clean GaAs(110) slab, Cl atom (bonded to Ta; one of 5 alike) of intact adsorbed TaCl5, coverage = 0.74/nm2 by r2SCAN+rVV10 => internuclear distance of the chlorine-tantalum bond 2.30 Å, perpendicular height above the outermost heavy atom of the adsorbate-free substrate 2.9 Å
TiO2(101) (anatase, clean surface), Cl atom (bonded to Ta; 2.4 Å above the adsorbate-free surface's top heavy atom; one of 2 alike) of intact adsorbed TaCl5, coverage = 0.86/nm2 by r2SCAN+rVV10 => internuclear distance of the chlorine-tantalum bond 2.30 Å
bare W(110), Cl atom (bonded to Ta, and to 2 W of the surface; one of 2 alike) of intact adsorbed TaCl5, coverage 0.88 per nm² by r2SCAN+rVV10 (remark: partly dissociated, with a bond stretched by over 18%; at best metastable, as a reacted form is lower) => internuclear distance of the chlorine-tantalum bond 2.81 Å, shortest Cl(adsorbate)–W(surface) bond length 2.52 Å, length of the longest bond from chlorine to surface tungsten 2.57 Å, perpendicular height above the outermost heavy atom of the adsorbate-free substrate 2.2 Å